DFT results

- Q³ α-cristobalite SiO2(101) surface (4.9 SiOH nm⁻²), band of the symmetric C-H stretch of CH3 bonded to Ga (2 modes per cell) at the reacting site after the step O-SiMe3* + GaMe3 → O-GaMe2* + SiMe4 (earlier: SiMe3(NMe2) binds at O-H and loses NMe2 as HNMe2), cell area 1.6 nm²: PBEsol (remark: the product may have lower forms) average length of the bonds undergoing the stretching vibration 1.102 Å
- (0001) surface of β-Si3N4 bearing 6.0 NH2 and 6.0 NH per square nanometer, band of the symmetric Si-N stretch of NH bonded to two Si (mixed with the rock of CH3 bonded to Si; symmetric Si-C stretch of CH3 bonded to Si; one mode per cell) at the reacting site after the step N-H* + SiMe3Cl → N-SiMe2Cl* + CH4, cell area 1.5 nm²: r2SCAN+rVV10 (remark: the product may have lower forms) average length of the bonds undergoing the stretching vibration 1.713 Å, Cartesian force constant of the bonded pair projected onto the bond axis 20.0 eV/Å²
- clean Si(111)-2×2 with adatoms, band of the antisymmetric As-H stretch of AsH2 bonded to Si (one mode per cell) at the reacting site after the step AsH3(g) → AsH2* + H* (at an adatom and the nearest rest atom (bare Si and bare Si)), 1.5 nm² cell: r2SCAN+rVV10 (remark: the product may have lower forms) average length of the bonds undergoing the stretching vibration 1.521 Å, Cartesian force constant of the bonded pair projected onto the bond axis 16.8 eV/Å²
- amorphous InGaZnO4 surface carrying 6.9 × 10¹⁴ OH/cm², band of the antisymmetric Si-H stretch of SiH2 bonded to two O (one mode per cell) at the reacting site after the step O-SiH3* + H2O → O-SiH2(OH)* + H2 (earlier: SiH3(NiPr2) binds at O-H and loses NiPr2 as HNiPr2), cell area 1.2 nm²: r2SCAN+rVV10 (remark: one small patch, and a learned potential made the glass; the product may have lower forms) average length of the bonds undergoing the stretching vibration 1.498 Å, Cartesian force constant of the bonded pair projected onto the bond axis 14.5 eV/Å²